compound & system & method & remark & ¹⁷O quadrupole coupling constant (C_Q) [MHz] & electric field gradient asymmetry parameter \\
\hline
InGaZnO4 quenched into the amorphous state at 3 K ps⁻¹ & O atom (bonded to 2 In and 1 Ga; 2.03 Å from the defect) at interstitial H (charge +1; as a hydroxyl; nearest metals Ga at 2.3 Å, Ga at 2.4 Å, In at 2.6 Å, Ga at 3.0 Å and Ga at 3.0 Å) & r2SCAN meta-GGA & such values missed their lab check; a learned potential made the glass & 4.36 & 0.52 \\